{"formula": "short-circuited RuO2(100)/Hf0.5Zr0.5O2(001)/RuO2(100) capacitor with a polar Pca2_1 film and O-terminated electrodes", "case": "8 cation planes thick, ordered alloy, rutile RuO2 strained to fit the film, abrupt single-domain model, polarization counted from cubic fluorite, with 1/2 O added for each outermost cation at its top interface, polarized toward the top interface, planes counted from the interface that the polarization points away from", "xc": "r2SCAN+rVV10", "remark": "not checked against measurements", "out-of-plane polar displacement of cations relative to anions in cation layer 8 [Å]": 0.34}